First-principles data

Q: What does r2SCAN+rVV10 give for an F atom (bonded to Mo, and to Al of the surface; one of 3 alike) of intact adsorbed MoF6 on bare (111)-oriented aluminum surface (coverage 0.91 × 10¹⁴ cm⁻²) (remark: at best metastable, as a reacted form is lower)?
A: The r(F-Mo) is 2.14 Å, the adsorbate–substrate bond distance d(F–Al) is 1.78 Å and the height above the topmost non-hydrogen atom of the adsorbate-free surface is 2.0 Å.

Q: What does rev-vdW-DF2 give for the conversion of adsorbed Rh(acac)3 into adsorbed Rh(CH₃C(O)CHC(CH₂)O)(acac)2 plus adsorbed H on Rh(211) covered beforehand with 1.1 acac per nm² (1.78 nm² cell, acac: acetylacetonate) (remark: this method missed its lab check on clean surfaces' barriers; the barrier may be too high, as the path starts above the reactants' lowest state; any barrier to entering the layer is left out)?
A: The energy of the activated complex relative to the reactant in the gas phase is -1.96 eV.

Task: estimate the PBE0-D3(BJ)/SMD//B3LYP-D4 with 12 explicit outer waters result for the aqueous [MoO₃F(H₂O)₂]⁻,H⁺/[MoOF(OH)₃(H₂O)]⁻ couple (one e⁻) (remark: the method's mean absolute error on like measurements is 0.19 V).
Answer: standard reduction potential vs. SHE 0.08 V

Task: estimate the LAK on r2SCAN geometries result for an O atom (bonded to 2 Ga and 1 Zn at 1.83 to 2.07 Å) in amorphous multicomponent oxide with In, Ga and Zn cations in a mole ratio of 1:4:1 (quenched structure 3, no defects) (remark: such values missed their lab check; a learned potential made the glass).
Answer: ¹⁷O C_Q 5.58 MHz

Task: estimate the r2SCAN result for the Si_Ga–V_Ga center in zinc-blende gallium(III) arsenide (space group F-43m, cubic) (charge 0, Cs symmetry, local vibrational mode: the highest of 3) (remark: the ground state's spin is unsure).
Answer: kinetic energy distribution (KED) fraction for the Si atom in the defect 0.82, fraction of the mode's kinetic energy on one As atom 2.37 Å from the defect Si atom 0.11, fraction of the mode's kinetic energy on one As atom 2.41 Å from the defect Si atom 0.05 and vibration angle of the defect's Si atom from a ⟨110⟩ direction 7 °

Task: estimate the rev-vdW-DF2 result for an ordered monolayer of the alkyne C12H5F17 (R-C≡CH → RCC* + ½ H2, R = 1H,1H,2H,2H-perfluorodecyl) on bare (111)-oriented silver surface (packing density 3.47 molecules/nm², 1 per supercell) (remark: not checked against measurements).
Answer: per-molecule reaction energy ΔEr (from the uncoated surface and gaseous reactant, ΔEr < 0 favorable) -0.74 eV, reaction energy per unit area relative to the uncoated surface and gas-phase molecules (negative = favorable) -2.6 eV/nm² and bare-substrate work function 4.76 eV

Task: estimate the ωB97M-V/SMD//B3LYP-D4 result for the aqueous cleavage of the Si-Ge bond of Si(GeH3)(SiH3)(OH)-GeH3 (a cluster model of SiGe) by OH⁻ (3 further explicit waters, etchant at 1 mol/L, associative path) (remark: this method missed its lab check; no saddle was found, so a constrained structure stands in for it).
Answer: electronic energy of TS2 (Si-Ge bond cleavage) relative to the separated reactants -58.6 kJ mol⁻¹

Task: estimate the HSE06 ΔSCF on r2SCAN geometries result for an O atom (of a hydroxyl; neighbours Ga at 1.91 Å (which has 5 O), Ga at 1.95 Å (3 O); H at 1.007 Å; 1.01 Å from the defect) at interstitial H (charge -1; as a hydroxyl; nearest metals Ga at 2.4 Å, Ga at 2.5 Å, Ga at 2.6 Å, Ga at 2.6 Å and Ga at 2.9 Å) in amorphous Ga-Zn oxide (Ga:Zn = 5:1) (remark: a learned potential made the glass; metals trap two of the electrons; includes a lasting rearrangement of the glass; without the cell's charged background, about 0.2 eV higher per unit of positive charge).
Answer: O 1s BE shift vs. mean O BE of the defect-free film 0.92 eV